Computed values

Calculations on Ag$_{3}$Zn$_{6}$GaB$_{2}$O$_{12}$ (space group I222, #23) with DFT-r2SCAN yield a mixing enthalpy with respect to I-42m AgZn$_{2}$BO$_{4}$ and I-42m AgZn$_{2}$GaO$_{4}$ of 9.303 meV per atom.